Simulation summary

1T-TaSe2/1L SnS | r2SCAN+rVV10 with HSE06 band edges (remark: this method failed a lab check: a barrier's change between two contacts, against spectra) | n-type SBH 1.725 eV | p-type SBH 0.413 eV
Hf2N2S(0001) (P-3m1) with a VP(10-10) (P63/mmc) overlayer | r2SCAN+rVV10 with HSE06 band edges (remark: this method failed a lab check: a barrier's change between two metals on one substrate) | n-type SBH 0.33 eV | p-type SBH 1.42 eV
ZnS(110) (F-43m) with a Ti2GaC(0001) (P63/mmc) overlayer | r2SCAN+rVV10 with HSE06 band edges (remark: this method failed a lab check: a barrier's change between two metals on one substrate) | n-type SBH 0.75 eV | p-type SBH 2.65 eV
monolayer PdSe2 on Mo(100) | r2SCAN+rVV10 with HSE06 band edges (remark: the sheet didn't stay whole; this method failed a lab check: a barrier's change between two contacts, against spectra) | n-type SBH 1.349 eV | p-type SBH 0.896 eV
MgTe2O5(001) (Pbcn) with a Ti5Te4(100) (I4/m) overlayer | r2SCAN+rVV10 with HSE06 band edges (remark: this method failed a lab check: a barrier's change between two metals on one substrate) | n-type SBH 0.99 eV | p-type SBH 2.28 eV
MnSi–SiGe(001) interface | r2SCAN with HSE06 band edges | n-type SBH 0.67 eV | p-type SBH 0.37 eV
ZrCu5–4H-SiC(0001) interface | r2SCAN with HSE06 band edges (remark: this method failed its lab check) | n-type SBH 1.68 eV | p-type SBH 1.46 eV
Pm-3m CoAl(100) on R-3m LiCoO2(10-14) | r2SCAN+rVV10 with HSE06 band edges (remark: this method failed a lab check: a barrier's change between two metals on one substrate) | n-type SBH 1.19 eV | p-type SBH 3.07 eV
AuIn2–c-BN(110) interface | r2SCAN with HSE06 band edges (remark: this method failed its lab check) | n-type SBH 2.03 eV | p-type SBH 3.76 eV
Hf2Si–Si(001) interface, with Ca segregation | r2SCAN with HSE06 band edges (remark: this method failed its lab check) | n-type SBH 0.22 eV | p-type SBH 0.89 eV
Mg2Er–AlGaSb2(001) interface | r2SCAN with HSE06 band edges (remark: this method failed its lab check; 4f levels left out) | n-type SBH 0.40 eV | p-type SBH 0.45 eV
amorphous Zr0.7B0.3O1.35N0.34/4H-SiC | r2SCAN with hybrid band edges (remark: a learned potential made the glass; this method failed a lab check: barrier for electrons) | conduction band offset (barrier for electrons) 0.217 eV
Lu2Sn2O7(110) (Fd-3m) with a CoSi(110) (P213) overlayer | r2SCAN+rVV10 with HSE06 band edges (remark: this method failed a lab check: a barrier's change between two metals on one substrate) | n-type SBH 0.53 eV | p-type SBH 3.92 eV
SrCN2(01-12) (R-3m) with a HfN(100) (Fm-3m) overlayer | r2SCAN+rVV10 with HSE06 band edges (remark: this method failed a lab check: a barrier's change between two metals on one substrate) | n-type SBH 0.57 eV | p-type SBH 3.84 eV
LiNbO2(0001) (P63/mmc) with a Hf(10-11) (P63/mmc) overlayer | r2SCAN+rVV10 with HSE06 band edges (remark: this method failed a lab check: a barrier's change between two metals on one substrate) | n-type SBH 2.21 eV | p-type SBH 0.15 eV
MgTe2(110) (Pa-3) with a Cu6Sn5(100) (C2/c) overlayer | r2SCAN+rVV10 with HSE06 band edges (remark: this method failed a lab check: a barrier's change between two metals on one substrate) | n-type SBH 0.78 eV | p-type SBH 0.97 eV
Rb2SnCl6(111) (Fm-3m) with a Zr3Al3C5(0001) (P63/mmc) overlayer | r2SCAN+rVV10 with HSE06 band edges (remark: this method failed a lab check: a barrier's change between two metals on one substrate) | n-type SBH -0.16 eV | p-type SBH 3.93 eV
MgLa–Si(001) interface | r2SCAN with HSE06 band edges (remark: this method failed its lab check) | n-type SBH 0.15 eV | p-type SBH 0.97 eV
CaZn2As2(0001) (P-3m1) with a Ti3Al(0001) (P63/mmc) overlayer | r2SCAN+rVV10 with HSE06 band edges (remark: this method failed a lab check: a barrier's change between two metals on one substrate) | n-type SBH 0.73 eV | p-type SBH 0.49 eV
GdSi2–Si(110) interface, with S segregation | r2SCAN with HSE06 band edges (remark: this method failed its lab check; 4f levels left out) | n-type SBH 0.73 eV | p-type SBH 0.39 eV
Y2SiO5(001) (X2 oxyorthosilicate type) covered by Bi(0001) | r2SCAN+rVV10 with HSE06 band edges | n-type SBH 3.66 eV
HfO2(001) (baddeleyite structure) covered by TiAl(101) | r2SCAN+rVV10 with HSE06 band edges | n-type SBH 1.28 eV
SrMnO3(100) (Pm-3m) with a PrPt2(100) (Fd-3m) overlayer | r2SCAN+rVV10 with HSE06 band edges (remark: this method failed a lab check: a barrier's change between two metals on one substrate; 4f levels left out) | n-type SBH 0.01 eV | p-type SBH 1.94 eV
Mo3Ge–Ge(111) interface | r2SCAN with HSE06 band edges | n-type SBH 0.76 eV | p-type SBH -0.11 eV